Calculated properties

| Crystal | Space group | Case | Functional | Remark | Result | measured |
|---|---|---|---|---|---|---|
| CdMg<sub>2</sub>SSe<sub>2</sub> | Imm2 | - | PBEsol | - | volume 25.6 Å³ per atom | - |
| Cd<sub>5</sub>Zn<sub>3</sub>S<sub>7</sub>Te | Cm | - | PET-OMat-S (machine-learned potential) | - | bulk modulus 54 GPa | - |
| BaPd<sub>2</sub>Cd | Pmmn | - | r2SCAN+SOC | doubtful: it includes the strain energy of another functional's geometry | formation energy -0.55 eV per atom | - |
| C<sub>24</sub>H<sub>15</sub>F<sub>6</sub>O<sub>8</sub>PTe<sub>8</sub> | P-1 | - | r2SCAN+D3(BJ) | doubtful: the cell is unstable against strain in DFT | bulk modulus 16 GPa | - |
| HfGe<sub>2</sub> | I4/mmm | - | r²SCAN | - | density of states within about 0.2 eV of the Fermi level 0.687 states/eV per atom; mean Fermi velocity 5.535 10⁵ m/s; energy relative to the Cmcm structure 264.9 meV/atom | - |
| CaMgPH | R-3m | - | PBEsol | - | hole mass (harmonic mean over directions) 0.357 m_e | - |
| Rb<sub>2</sub>CuNiF<sub>6</sub> | Fm-3m | - | PBEsol+SOC | - | density of states within about 0.2 eV of the Fermi level 0.228 states/eV per atom; largest spin moment on one atom 1.373 μB; largest orbital moment on one atom, in size 0.142 μB | - |
| MgSn<sub>2</sub>As<sub>2</sub> | R-3m | - | HSE06 | - | density of states within about 0.2 eV of the Fermi level 0.242 states/eV per atom | - |
| GePbC2 | P3m1 | - | r2SCAN+rVV10 | - | density of states within about 0.4 eV of the Fermi level 0.113 states/eV per atom | - |
| AgNaAl<sub>2</sub>Te<sub>4</sub> | I-4 | - | DD-r2SCANH | - | calculated smallest direct gap 2.701 eV | - |
| Lu<sub>2</sub>NiO<sub>4</sub> | Fmmm | - | PBEsol+DMFT | - | largest lasting moment of a d shell in the paramagnet 1.794 μB; largest instantaneous moment of a d shell 1.858 μB | - |
| BaPdAgBiSb | Pma2 | at a pressure of 6 GPa | r²SCAN | - | volume 24.7 Å³ per atom | - |
| β-Cr<sub>2</sub>N | P-31m | - | r2SCAN+rVV10 | - | calculated band gap 0.00 eV | band gap = 0 eV (metallic, no gap) |
| Ag3AsO4 | R3c | +0.5% uniaxial strain along [11-20] | HSE06 | doubtful | energy relative to the unstrained cell 0.035 meV/atom; uniaxial stress, positive in tension 0.152 GPa | - |
| ScPtCuZn | F-43m | - | LDA | - | density of states within about 0.2 eV of the Fermi level 0.493 states/eV per atom; mean Fermi velocity 6.368 10⁵ m/s | - |
| MnFe<sub>2</sub>Pt<sub>2</sub>Pd<sub>5</sub> | P4mm | -0.8% (001) biaxial strain | PBEsol | - | lattice constant a 2.714 Å; lattice constant c 18.93 Å; density 12.97 g/cm³; mean distance to the nearest neighbour 2.639 Å; shortest distance from Fe to its first shell of neighbours 2.603 Å; longest distance from Fe to its first shell of neighbours 2.714 Å | - |
| Cr<sub>2</sub>TiTe<sub>2</sub>Se<sub>2</sub> | Cm | -0.5% strain applied along the [100] axis | r²SCAN | - | density of states within about 0.2 eV of the Fermi level 0.304 states/eV per atom; spin polarisation near the Fermi level 49.27 %; largest spin moment on one atom 3.220 μB | - |
| Sr<sub>2</sub>ZrPt<sub>3</sub>Sb<sub>4</sub> | P-4m2 | -2.4% (001) biaxial strain | CHGNet 0.3.0 (machine-learned potential) | doubtful: it relaxed to a cell whose proportions differ from the given one's by over 8% | volume 24.0 Å³ per atom | - |
| ZrTiPd2Cu2Al2 | P-4m2 | - | TPSS | doubtful: it includes the strain energy of another functional's geometry | formation energy -0.56 eV per atom | - |
| Sc<sub>8</sub>Ge<sub>4</sub>TeSe<sub>3</sub> | R-3m | at the lattice parameters of Sc<sub>8</sub>Si<sub>4</sub>TeSe<sub>3</sub> | r²SCAN | doubtful: differences from other cells or methods may come from unequal k-meshes, smearings or other settings | elastic constant C44 62.57 GPa | - |
| Sn<sub>5</sub>Si<sub>4</sub>C<sub>3</sub> | Pm | - | HSE06 | - | calculated band gap 0.00 eV | - |
| CH<sub>8</sub>N<sub>4</sub>O<sub>4</sub>S | P-1 | - | HSE06+D3(BJ) | doubtful: it includes the strain energy of another functional's geometry | formation energy -0.69 eV per atom | - |
| Ir2Pt7 | P-31m | - | SevenNet-0 (machine-learned potential) | - | lowest optical phonon at the zone centre (negative if imaginary) 42.93 cm⁻¹ | - |
| CsBiTe<sub>2</sub> | R3m | - | HSE06 | - | volume 41.1 Å³ per atom | - |